DFT results

When the reaction Ti(NMe2)4 → Ti(NMe2)3* + NMe2* (Ti(NMe2)4 = tetrakis(dimethylamido)titanium) on bare Mo(110) surface (A = 1.12 nm² per cell) is calculated with rev-vdW-DF2//r2SCAN+rVV10 (remark: not checked against measurements), the reaction energy with the products still adsorbed, referenced to the separated reactants is -2.73 eV.